Simulation summary

Crystal  Case  Functional  Remark  NQCC C_Q for Ga-71 [MHz]  Quadrupole asymmetry parameter η
a-GaZnO (Ga:Zn = 5:1)  Ga atom (bonded to 6 O; 3.56 Å from the defect) at interstitial H (charge -1; as H on metal; nearest metals Zn at 1.7 Å, Ga at 1.7 Å, Zn at 2.5 Å, Ga at 2.9 Å and Ga at 3.1 Å)  r2SCAN meta-GGA  such values missed their lab check; a learned potential made the glass; usually not the lowest form at this charge  21.0  0.81